Calculated properties

Formula	Space group	Case	Theory	Remark	Result
Te2Ta2O9	Fdd2	in the unit cell of Te2V2O9	DFT-PBEsol	-	mean nearest-neighbour (NN) spacing 1.896 Å; average Ta-site bond length (5 nearest neighbors) 1.940 Å
ZrSiN2O	Cc	-	DFT-PBEsol	-	bulk modulus 130 GPa
AgInMo2O8	I-4	-	DFT-PBEsol	-	computed Eg^dir 0.805 eV
Rb2YCuCl6	Fm-3m	-	DFT-PBEsol	-	hole conductivity effective mass (directional harmonic mean) 1.343 m_0
GaAlN2	Pmn2_1	uniaxially strained by +2.4% along [100]	DFT-PBE	-	atomic volume 11.3 A^3/atom
BaZrNi10	P6/mmm	-	DFT-PBE	-	magnetic moment per atom 0.26 μB/atom
RuCrN2	P3m1	on the lattice of RuWN2	DFT (LDA)	-	magnetic moment per atom 0.19 μB/atom
NaPbVO4	Pnma	-	PBE+U	-	magnetic moment per atom 0.00 μB/atom
N2PCl	P3m1	-	DFT (LDA)	-	atomic volume 10.8 A^3/atom
Cu3PAs	P-6m2	8 GPa	DFT-PBEsol	-	volume strain εV -6.689 %
BiAs	F-43m	-	revPBE	-	computed electronic band gap 0.00 eV
Cu2SiO4	I-42m	-	DFT-HSE06	not the ground state	magnetic moment per atom 0.29 μB/atom
TaWSSe3	Pm	uniaxially strained by -1.5% along [100]	PBE+D3(BJ)	-	near-Fermi-level density of states (DOS, window half-width ≈ 0.4 eV) 0.360 states/eV per atom; elastic strain energy 2.483 meV/atom; longitudinal stress in uniaxial tension (+) or compression (−) -2.559 GPa
BaGeF6	R-3m	ε_biax = +1.6% in the (0001) plane	DFT-HSE06	-	computed Eg^dir 7.895 eV
PbGe	P-3m1	-	DFT-r2SCAN	-	near-Fermi-level density of states (DOS, window half-width ≈ 0.2 eV) 0.127 states/eV per atom
rhombohedral As	-	uniaxially strained by +1.2% along [1-100]	PBE+D4	-	lowest zone-center optical phonon frequency (negative if imaginary) 152.2 1/cm
Al2PAs	P-4m2	ε_biax = -1.2% in the (001) plane	DFT-PBE	without LO-TO splitting	top zone-centre optical mode 409 1/cm
SnI2	P4_2/mnm	-	PET-OMAD-S (machine-learned potential)	-	atomic volume 42.4 A^3/atom
Cd2GaTaP4	Pmm2	-	DFT-PBEsol	-	atomic volume 23.0 A^3/atom
TaNbO5	Pmc2_1	uniaxially strained by -3% along [100]	DFT-PBEsol	-	unit-cell edge length a 3.671 Å; length of lattice vector b 7.352 Å; lattice parameter c 6.253 Å; ρ_calc 6.963 g/cm^3; mean nearest-neighbour (NN) spacing 1.920 Å; min. O–1NN distance 1.895 Å
AlPN2	-	sheet, +1.6% biaxial strain in its plane	DFT-PBE	-	average electron effective mass 0.29 m_0
GeSi5N8	Pm	+3% uniaxial strain along [010]	DFT-PBE	-	computed Eg^dir 3.784 eV
NiCu2	I4/mmm	-	revPBE	-	formation energy from the elements 0.03 eV per atom
Cu3PS4	Pm	-	DFT-PBEsol	-	ρ_calc 4.225 g/cm^3; mean nearest-neighbour (NN) spacing 2.175 Å